Simulation summary

In experiments on SiC (4H, P63mc), the band gap is 3.26 eV (300 K).
Task: estimate the HISS result for SiC (Pbam).
Answer: calculated band gap by HISS 3.83 eV and calculated excess of the least direct gap over the band gap by HISS 0.46 eV

Q: What does HISS give for MgZn2BeS4 (Pc)?
A: The calculated band gap by HISS is 4.76 eV and the calculated excess of the least direct gap over the band gap by HISS is 0.00 eV.

Q: What does HISS give for tetragonal Ge1 In2 P4 Zn1 (I4̄2m)?
A: The calculated band gap by HISS is 2.06 eV and the calculated excess of the least direct gap over the band gap by HISS is 0.08 eV.

Task: estimate the HISS result for triclinic Cs1 F5 O1 Te1 (P1).
Answer: calculated band gap by HISS 6.04 eV and calculated excess of the least direct gap over the band gap by HISS 0.03 eV

Q: What does HISS give for Lu2Zn4HfO4S5 (C222)?
A: The calculated band gap by HISS is 4.18 eV and the calculated excess of the least direct gap over the band gap by HISS is 0.00 eV.

Q: What does HISS give for Ga3BO6 (Pnma)?
A: The calculated band gap by HISS is 6.23 eV and the calculated excess of the least direct gap over the band gap by HISS is 0.06 eV.

Task: estimate the HISS result for tetragonal Ba2 F3 I1 (P4/nmm).
Answer: calculated band gap by HISS 5.61 eV and calculated excess of the least direct gap over the band gap by HISS 0.00 eV

Task: estimate the HISS result for monoclinic Cd1 Ge1 Li1 Na1 O4 (Pc).
Answer: calculated band gap by HISS 4.89 eV and calculated excess of the least direct gap over the band gap by HISS 0.13 eV

Experimentally, Ga2O3 (R-3c) has a band gap of 5.1 eV (α, corundum).
Q: What does HISS give for α-Ga2O3 (R-3c)?
A: The calculated band gap by HISS is 5.88 eV and the calculated excess of the least direct gap over the band gap by HISS is 0.27 eV.

Q: What does HISS give for trigonal Na2 O3 Se2 Si2 (P321)?
A: The calculated band gap by HISS is 4.83 eV and the calculated excess of the least direct gap over the band gap by HISS is 0.01 eV.